Calculated properties

[HSE06] zinc-blende aluminum antimonide, magnesium at an interstitial site (remark: a lower state may be missing; the guest may have taken a host atom's site; a further charge may be stable; this method missed its lab check): lowest stable charge state = 0.00 e